Simulation summary

| Compound | Case | Method | Remark | Nuclear quadrupole coupling constant C_Q of ¹⁷O [MHz] |
|---|---|---|---|---|
| amorphous-phase InGaZnO4 | O atom (bonded to 2 In and 1 Ga; to 3 In and 1 Ga without the defect; 3.10 Å from the defect) at an O vacancy holding one H (charge -1; as H on metal; the missing O was bonded to 3 In and 1 Zn; nearest metals In at 2.1 Å, Zn at 2.3 Å, In at 2.5 Å, In at 2.8 Å and Ga at 3.0 Å) | LAK on r²SCAN geometries | such values missed their lab check; a learned potential made the glass; it may ionize in a larger cell; metals trap two of the electrons, and in HSE06 such forms are almost never as stable as charge +1; includes a lasting rearrangement of the glass | 3.52 |